{"compound": "HfO₂(1̄11) (monoclinic, hydroxylated, 2.3 terminal OH nm⁻² + 2.3 bridging OH nm⁻²)", "system": "surface Hf atom (bonded to 6 O, and to F of the adsorbate; 1.6 Å below the adsorbate-free surface's top heavy atom; one of 2 alike) beside intact adsorbed TaF5, at a coverage of 0.76/nm²", "method": "r2SCAN+rVV10", "remark": "partly dissociated, with a bond stretched by over 18%; a bond of the surface opens", "Hf-O bond length (min) [Å]": 2.00, "distance from Hf to its farthest bonded O neighbor [Å]": 2.35, "substrate–adsorbate bond distance d(Hf–F) [Å]": 2.13}